Calculated properties

compound	system	theory	Wiberg bond order between the central Sc and the leaving N	IAO-derived charge of the scandium center [e]	q_IAO(leaving N) [e]
intermediate 2 of the ScF₂(H₂O)-NHSc(OH)₂(H₂O) + HF₂⁻ reaction in water (Sc–N scission, cluster model of ScN)	3 further explicit waters, etchant at 1 mol/L, a path on which the metal first binds the new group; at this point: with the bond whole and a new group other than water on the metal	ωB97M-V/SMD//B3LYP-D4	0.46	1.40	-0.99